Calculated properties

reaction Ir(C2H4)2(Cp)* → Ir(C2H4)2* + (Cp)* on Ir(111) precovered with 7.4 O per nm², A = 1.61 nm² by harmonic transition-state theory on r2SCAN+rVV10//rev-vdW-DF2 (remark: the same calculation in rev-vdW-DF2 missed its lab check on clean surfaces' barriers; the barrier may be far too high, as the path may not begin at the reactant's lowest pose; DFT didn't follow the whole path; may be too fast, as any rise to the separated fragments isn't counted) → log10(k_f/s⁻¹) at 200 °C -5.7, log10(k_f/s⁻¹) at 300 °C -2.4, log10(k_f/s⁻¹) at 400 °C 0.0
the reaction RuOF4* → RuOF3* + F* on Ru(0001) precovered with 13.8 Al per nm², 1.02 nm² cell by harmonic transition-state theory on r2SCAN+rVV10//rev-vdW-DF2 (remark: the same calculation in rev-vdW-DF2 missed its lab check on clean surfaces' barriers; an adsorbed state may be short-lived; it may split as it lands; may be too fast, as any rise to the separated fragments isn't counted; further bonds break past the saddle) → log10(k_f/s⁻¹) at 200 °C 9.6, log10(k_f/s⁻¹) at 300 °C 10.2, log10(k_f/s⁻¹) at 400 °C 10.5
elementary step SiClF2* → SiF2* + Cl* on the Si-terminated ZrSi2(021) surface, axes c < a < b by harmonic transition-state theory on optB88-vdW//rev-vdW-DF2 (remark: the same calculation in rev-vdW-DF2 missed its lab check on barriers) → log10(k_f/s⁻¹) at 200 °C 6.3, log10(k_f/s⁻¹) at 300 °C 7.3, log10(k_f/s⁻¹) at 400 °C 8.1, log10 of the reverse rate coefficient in s⁻¹ per surface site at 300 °C, for unit coverages of the reacting species 3.2
reaction HfCpNCl2* + H* → HfCpNCl* + HCl* on Hf/N-terminated HfN(100) by harmonic transition-state theory on RPBE//rev-vdW-DF2 (remark: freeing the products takes more than this barrier; only an estimate, as no saddle converged; a reactant or product has no intact minimum) → base-10 logarithm of the per-site forward rate constant in s⁻¹ at 200 °C and unit coverages -8.5, base-10 logarithm of the per-site forward rate constant in s⁻¹ at 300 °C and unit coverages -4.9, base-10 logarithm of the per-site forward rate constant in s⁻¹ at 400 °C and unit coverages -2.3
reaction NiCp(NO)* → Ni(NO)* + (Cp)* on Ni-terminated δ-Ni2Si(100) (axes b < a < c) precovered with 5.7 CH3 per nm², A = 1.05 nm² by harmonic transition-state theory on r2SCAN+rVV10//rev-vdW-DF2 (remark: the same calculation in rev-vdW-DF2 missed its lab check on clean surfaces' barriers; the layer rearranges into a higher form than its reference, and a lower one may exist; may be too fast, as any rise to the separated fragments isn't counted) → log10(k_f/s⁻¹) at 200 °C -3.5, log10(k_f/s⁻¹) at 300 °C -0.5, log10(k_f/s⁻¹) at 400 °C 1.7, log10 of the reactive uptake coefficient at 300 °C, excluding site blocking by the layer -3.2
the reaction Al(CH3)2Cl* → Al(CH3)Cl* + CH3* on Al-terminated Al3Ta(110) precovered with 8.6 CH3 per nm², 1.4 nm² cell by harmonic transition-state theory on r2SCAN+rVV10//rev-vdW-DF2 (remark: the same calculation in rev-vdW-DF2 missed its lab check on clean surfaces' barriers; the layer has a lower arrangement that the search missed; the layer rearranges into a higher form than its reference, and a lower one may exist; may be too fast, as any rise to the separated fragments isn't counted) → log10(k_f/s⁻¹) at 200 °C -20.4, log10(k_f/s⁻¹) at 300 °C -15.2, log10(k_f/s⁻¹) at 400 °C -11.5, log10 of the reactive uptake coefficient at 300 °C, excluding site blocking by the layer -27.4
loss of F from adsorbed Al(N(CH3)2)F to the Al-terminated (110) surface of D023 ZrAl3, leaving Al(N(CH3)2)* by harmonic transition-state theory on optB88-vdW//rev-vdW-DF2 (remark: the same calculation in rev-vdW-DF2 missed its lab check on barriers) → log10(k_f/s⁻¹) at 200 °C 5.1, log10(k_f/s⁻¹) at 300 °C 6.4, log10(k_f/s⁻¹) at 400 °C 7.3, log10 of the reverse rate coefficient in s⁻¹ per surface site at 300 °C, for unit coverages of the reacting species 11.2
SiBrCH3(ads) → SiCH3(ads) + Br(ads) on the Mo(110) surface by harmonic transition-state theory on rev-vdW-DF2 (remark: this method missed its lab check on barriers; the saddle is mainly another motion than the bond's breaking) → log10(k_f/s⁻¹) at 200 °C 11.9, log10(k_f/s⁻¹) at 300 °C 12.0, log10(k_f/s⁻¹) at 400 °C 12.0, log10 of the reverse rate coefficient in s⁻¹ per surface site at 300 °C, for unit coverages of the reacting species -4.4
reaction Ni(iPr-dad)2* → Ni(CH3CH(CH3)NCHCHNC(CH3)CH3)(iPr-dad)* + H* on Al/Ni-terminated NiAl(110) precovered with 21.9 Ni per nm², 1.64 nm² cell, iPr-dad: 1,4-diisopropyl-1,4-diazabutadiene by harmonic transition-state theory on rev-vdW-DF2 (remark: this method missed its lab check on clean surfaces' barriers; may be too fast, as any rise to the separated fragments isn't counted) → log10(k_f/s⁻¹) at 200 °C 7.5, log10(k_f/s⁻¹) at 300 °C 8.5, log10(k_f/s⁻¹) at 400 °C 9.2, log10 of the reaction probability per gas-surface collision at 300 °C 0.0
surface reaction Al(CH3)3(ads) + Ti(CH3)Cl3(ads) → Al(CH3)3Cl(ads) + Ti(CH3)Cl2(ads) on Al-terminated Al3Ti(110) by harmonic transition-state theory on r2SCAN+rVV10//rev-vdW-DF2 (remark: the same calculation in rev-vdW-DF2 missed its lab check on barriers; the program warned about an electronic state; only an estimate, as no saddle converged; further bonds break past the saddle) → base-10 logarithm of the per-site forward rate constant in s⁻¹ at 200 °C and unit coverages -1.9, base-10 logarithm of the per-site forward rate constant in s⁻¹ at 300 °C and unit coverages 0.8, base-10 logarithm of the per-site forward rate constant in s⁻¹ at 400 °C and unit coverages 2.8
the reaction RhCp(CO)2* → RhCp(CO)* + CO* on Rh(111) precovered with 5.7 CO per nm², 1.57 nm² cell by harmonic transition-state theory on r2SCAN+rVV10//rev-vdW-DF2 (remark: the same calculation in rev-vdW-DF2 missed its lab check on clean surfaces' barriers; the slab's lower magnetic state isn't used; may be too fast, as any rise to the separated fragments isn't counted) → log10(k_f/s⁻¹) at 200 °C 12.6, log10(k_f/s⁻¹) at 300 °C 12.6, log10(k_f/s⁻¹) at 400 °C 12.6, log10 of the reactive uptake coefficient at 300 °C, excluding site blocking by the layer 0.0
dissociation of adsorbed SiH3SiH2SiH2 into adsorbed SiH3SiH2 and SiH2 on Ni/Si-terminated NiSi(010) (lattice parameters b < a < c) by harmonic transition-state theory on rev-vdW-DF2 (remark: this method missed its lab check on barriers; an adsorbate has partly split; the barrier may be far too high, as the path may not begin at the reactant's lowest pose) → log10(k_f/s⁻¹) at 200 °C 6.0, log10(k_f/s⁻¹) at 300 °C 7.3, log10(k_f/s⁻¹) at 400 °C 8.1